With PW6B95-D3(BJ)//ωB97X-D3(BJ), we obtain for the gas-phase ligand exchange Al(CH3CH(CH3)O)(CH3)2 + In(CH3)3 → Al(CH3)3 + In(CH3CH(CH3)O)(CH3)2 (remark: not checked against measurements) a reaction enthalpy at 298 K of 73.7 kJ/mol.